First-principles data

With r2SCAN+D3(BJ), we obtain for In3Rh7 (P-1) a density of states N(E) averaged over approximately EF ± 0.4 eV of 0.991 states/eV per atom.
Calculations on InCuPdHf (F-43m) with HISS yield a density of states N(E) averaged over approximately EF ± 0.4 eV of 0.272 states/eV per atom.